First-principles data

1. IGZO in P2/m, monoclinic, point defect Mn(Ga), Ga and Zn ordered in rows, charge -1, spin 5/2, about Cs symmetry, nucleus: In with 6 O at 2.17 to 2.23 Å, 3.66 Å from the atom with the most spin: PBEsol on HSE06 geometries indium-115 quadrupole coupling constant eQV_zz/h 181 MHz, ∫(ρ↑ − ρ↓) dV over the atom's Voronoi cell 0.004 electrons
2. bixbyite indium oxide, point defect Se(O), charge +1, spin 1/2, about C1 symmetry, nucleus: In with 5 O at 2.09 to 2.24 Å and 1 Se at 2.90 Å, 2.9 Å from the atom with the most spin: r2SCAN on HSE06 geometries (remark: this charge is never the stable one; the sign means little, as η is near 1) indium-115 quadrupole coupling constant eQV_zz/h 132 MHz